Simulation summary

Crystal; Symmetry; System; Theory; Remark; Result
Rh5Mg; P-62m; -; DFT-LDA; -; density of states within about 0.2 eV of the Fermi energy 1.165 states/eV per atom
In4S2Te3Se; P1; under biaxial strain of +1% in the (010) plane; r²SCAN; -; average volume per atom 33.3 Å³/atom
Zn2Cd2Se3Te; C2; -; MACE-MPA-0 (machine-learned potential); without LO-TO splitting; highest Γ-point phonon frequency 189 cm-1
InHf4B2P; P-6m2; -; GGA-PBEsol; -; resistivity ρ at 300 K 47.9 μΩ cm
Y4S2TeSeH4; C2/m; -; DD-r2SCANH; -; calculated minimum direct band gap 2.991 eV
Co4AlIn2Ge; Pmmm; +1.5% biaxial strain in the (001) plane; PBEsol+DMFT; -; calculated band gap 0.00 eV
V6RhSi; Pm-3; -; HISS; -; K0 243 GPa
CaPb2F6; Immm; on the lattice of SrPb2F6; HSE; -; calculated band gap 5.80 eV
CaSb2; P21/m; -; vdW-DF-cx; -; average volume per atom 28.1 Å³/atom
LaNi2Si2; I4/mmm; -; HSE12s; -; calculated band gap 0.00 eV
Sn3HfS3Se5; P3m1; -; rVV10; -; K0 35 GPa
SnSi3; Cm; -; r²SCAN; -; calculated band gap 0.51 eV